Simulation summary

When the reaction Sc(CH3NCH2)(N(CH3)2)* → Sc(N(CH3)2)* + CH3NCH2* on Al/Sc-terminated Al3Sc(111) is calculated with rev-vdW-DF2, the Sc-C distance in the transition state (breaking bond) is 2.81 Å, the magnitude of the transition state's imaginary frequency (rigid slab) is 69 cm-1, the net Bader charge on the adsorbate in the transition state is -0.91 e and the zero-point correction to the forward barrier is 0.00 eV.